DFT results

formula & symmetry & functional & result \\
\hline
monoclinic Zr$_{3}$P$_{6}$O$_{17}$F$_{8}$(001) slab & P2$_{1}$/m & r²SCAN+rVV10 & valence band maximum below the vacuum level 8.15 eV \\
monoclinic AuSn$_{5}$Ge & Pm & r²SCAN & magnetic moment per atom 0.00 Bohr magnetons per atom \\